{"compound": "Sr3Ag2S4", "space_group": "R-3m", "method": "derived from HSE06, and from the study of doping limits (r2SCAN+rVV10, against HSE06's band edges)", "energy difference between the n-type and p-type doping limits [eV]": 1.33}
{"compound": "Hg2InBi5", "space_group": "Cm", "method": "r2SCAN+rVV10", "enthalpy of formation [eV per atom]": 0.10}
{"compound": "HfZrPd2Au4", "space_group": "P2/c", "system": "(101) surface", "method": "r2SCAN", "vacuum work function [eV]": 4.62}
{"compound": "Ra2GeO4", "space_group": "Cmce", "method": "r2SCAN", "incompressibility [GPa]": 73}
{"compound": "ordered Mg0.5Cd0.5Te", "space_group": "P-4m2", "method": "r2SCAN+rVV10", "atomic volume [Å^3/atom]": 31.4}
{"compound": "K6Sn2SiS9(012) surface", "space_group": "Pnma", "method": "r2SCAN", "remark": "perhaps lowered by a distortion", "surface energy σ [J/m²]": 0.26}
{"compound": "Ba11Au12Bi12", "space_group": "P6322", "method": "r2SCAN", "incompressibility [GPa]": 41}
{"compound": "Pd5Be4P(0001) surface", "space_group": "R-3m", "method": "RPBE", "hydrogen adsorption energy calculated with the RPBE functional [eV]": -0.07, "sulfur adsorption energy calculated with the RPBE functional [eV]": -0.62, "hydrogen adsorption energy minus sulfur adsorption energy calculated with the RPBE functional [eV]": 0.55}
{"compound": "CoO(OH)", "space_group": "Pnma", "method": "r2SCAN+U", "magnetization M [Bohr magnetons per atom]": 0.00}
{"compound": "Bi10Ge4O23", "space_group": "P1", "method": "HSEsol", "atomic volume [Å^3/atom]": 15.0}
{"compound": "CuMoO4", "space_group": "Cmcm", "method": "r2SCAN", "incompressibility [GPa]": 75, "measured": "CuMoO4 (α, P-1): bulk modulus = 62 GPa (third-order Birch-Murnaghan fit, B' = 5.1, high-pressure powder XRD)"}
{"compound": "Sc4Zr3Ta4C8", "space_group": "C2/m", "method": "r2SCAN", "incompressibility [GPa]": 144}
{"compound": "RbNb4O10", "space_group": "P-1", "method": "r2SCAN", "shear modulus G [GPa]": 22, "Young's modulus (Y) [GPa]": 55}
{"compound": "Rh3Cu", "space_group": "P4/nmm", "method": "r2SCAN", "shear modulus G [GPa]": 125, "Young's modulus (Y) [GPa]": 320}
{"compound": "Si3N4", "space_group": "C2/m", "method": "r2SCAN", "enthalpy of formation [eV per atom]": -1.19, "measured": "Si3N4 (β, P63): formation enthalpy = -827.8 kJ/mol"}
{"compound": "LiCoSi2O6", "space_group": "C2/c", "system": "(100) surface, no spin", "method": "r2SCAN", "remark": "may be polar", "surface energy σ [J/m²]": 1.91}
{"compound": "Zn3Sn2Ge5P6", "space_group": "I-43m", "method": "r2SCAN", "average surface energy of the equilibrium crystal shape [J/m²]": 0.91, "flatness of the minimum-surface-energy crystal shape": 1, "equilibrium crystal shape (ECS) elongation": 1, "Wulff crystal sphericity": 0.97, "ΔE_f (5 nm particle) [eV per atom]": -0.046}
{"compound": "CaCdPd2Sn4O12", "space_group": "Pmmm", "method": "r2SCAN+rVV10", "atomic volume [Å^3/atom]": 12.5}
{"compound": "PbZn2O4", "space_group": "P4122", "method": "HSE06", "calculated bandgap [eV]": 1.94}
{"compound": "Mg2ZnO3", "space_group": "I4/mmm", "method": "r2SCAN", "enthalpy of formation [eV per atom]": -2.50}
{"compound": "Pt2PdSi(110) surface", "space_group": "Pnma", "method": "r2SCAN", "surface energy σ [J/m²]": 1.60}
{"compound": "CsThCo4Ge2P2", "space_group": "P4/mmm", "method": "r2SCAN", "enthalpy of formation [eV per atom]": -0.53}
{"compound": "K2BaLa2Ti4O13", "space_group": "I4/mmm", "method": "r2SCAN", "enthalpy of formation [eV per atom]": -3.34}
{"compound": "Cs2InGaF6", "space_group": "R3", "method": "r2SCAN+rVV10", "ρ_calc [g cm⁻³]": 4.71, "ΔE vs. competing phases [meV per atom]": 66, "cohesive energy of the solid [eV per atom]": 4.06}
{"compound": "Y2C2Te(010) surface", "space_group": "Cmcm", "method": "r2SCAN+rVV10", "surface energy σ [J/m²]": 1.19}
{"compound": "Li29MgZnO(CN2)15(NH2)", "space_group": "Cm", "method": "r2SCAN+rVV10", "ρ_calc [g cm⁻³]": 1.65, "ΔE vs. competing phases [meV per atom]": 34, "cohesive energy of the solid [eV per atom]": 4.80}
{"compound": "Na3VO4", "space_group": "Pnma", "method": "r2SCAN", "incompressibility [GPa]": 38}
{"compound": "Li7MgBi(11-20) surface", "space_group": "P3m1", "method": "r2SCAN+rVV10", "vacuum work function [eV]": 3.34}
{"compound": "Ba4PdSe5", "space_group": "I4/m", "method": "HSE06", "atomic volume [Å^3/atom]": 32.9}
{"compound": "ScTi4N4", "space_group": "P2/c", "method": "r2SCAN", "ρ_calc [g cm⁻³]": 4.95, "ΔE vs. competing phases [meV per atom]": 17, "cohesive energy of the solid [eV per atom]": 6.50, "density of states at the Fermi level [per eV per atom]": 0.40}
{"compound": "NaNb6Ge6Sb6", "space_group": "Amm2", "method": "r2SCAN+rVV10", "ρ_calc [g cm⁻³]": 7.63, "ΔE vs. competing phases [meV per atom]": 44, "cohesive energy of the solid [eV per atom]": 4.74, "density of states at the Fermi level [per eV per atom]": 0.35}
{"compound": "LaAl3C3", "space_group": "P63/mmc", "method": "r2SCAN+rVV10", "enthalpy of formation [eV per atom]": -0.28}